Calculated properties

At the RPBE//r²SCAN+rVV10 level, the reaction 1/2 Br2(g) → Br(surface) on Br-adsorbed Ir(111) (θ = 11.8 Br/nm², initially adsorbate-free surface) (surface area of 0.76 nm² per cell) (remark: r2SCAN+rVV10 missed its lab check; a rebuilt layer, which a real surface needn't reach) shows a coverage-averaged reaction energy, 0 → this coverage of -0.59 eV and a coverage-averaged reaction energy, 7.9 nm⁻² → this coverage of -0.02 eV.
According to rev-vdW-DF2//r²SCAN+rVV10, the reaction OH(surface) + 1/2 Br2(g) → Br(surface) + 1/2 O2(g) + 1/2 H2(g) on hydroxylated monoclinic HfO2(-111), with 2.3 terminal OH and 2.3 bridging OH per nm², after replacing 4.6 OH per nm² by Br (surface area of 1.31 nm² per cell) (remark: not checked against measurements) has a coverage-averaged reaction energy, 0 → this coverage of 1.74 eV.
According to RPBE//r²SCAN+rVV10, the reaction 1/2 O2(g) → O(surface) on O-adsorbed Cu(111) (θ = 6.1 O/nm², initially adsorbate-free surface) (surface area of 0.66 nm² per cell) (remark: r2SCAN+rVV10 missed its lab check) has a coverage-averaged reaction energy, 0 → this coverage of -1.08 eV and a coverage-averaged reaction energy, 4.6 nm⁻² → this coverage of -0.78 eV.
At the HSE06//r²SCAN+rVV10 level, the reaction HCl(g) → Cl(surface) + 1/2 H2(g) on initially bare β-Si3N4(10-10), after adsorbing 3.0 Cl per nm² (1.32 nm² cell) (remark: not checked against measurements; a rebuilt layer, which a real surface needn't reach) shows a coverage-averaged reaction energy, 0 → this coverage of -2.09 eV.
According to r²SCAN+rVV10, the reaction 1/2 F2(g) → F(surface) on initially bare Al(111), after adsorbing 21.8 F per nm² (0.83 nm² cell) (remark: this method missed its lab check; a rebuilt layer, which a real surface needn't reach) has a coverage-averaged reaction energy, 0 → this coverage of -4.82 eV and a coverage-averaged reaction energy, 14.5 nm⁻² → this coverage of -5.00 eV.
At the RPA@PBEsol//r²SCAN+rVV10 level, the reaction OH(surface) + HCl(g) → Cl(surface) + H2O(g) on hydroxylated bixbyite Y2O3(111) surface bearing 3.1 bridging OH/nm², after 0.5 OH/nm² were substituted by Cl (surface area of 1.94 nm² per cell) (remark: not checked against measurements) shows a coverage-averaged reaction energy, 0 → this coverage of -1.06 eV.
According to r²SCAN+rVV10, the reaction Cl(g) → Cl(surface) on molybdenum (110) surface with a half-monolayer (2×1) oxygen overlayer in threefold hollow sites, after adsorption of 14.3 chlorine atoms per square nanometer (surface area of 1.12 nm² per cell) (remark: this method missed its lab check; a rebuilt layer, which a real surface needn't reach) has a coverage-averaged reaction energy, 0 → this coverage of -2.92 eV.
According to HSE06//r²SCAN+rVV10, the reaction O(surface) + F2(g) → 2 F(surface) + 1/2 O2(g) on initially bare amorphous Al2O3, after replacing 7.2 O per nm² by 2 F each (1.11 nm² cell) (remark: not checked against measurements; a rebuilt layer, which a real surface needn't reach; one patch of a glass that a learned potential made; the slab may be too thin) has a coverage-averaged reaction energy, 0 → this coverage of -4.98 eV.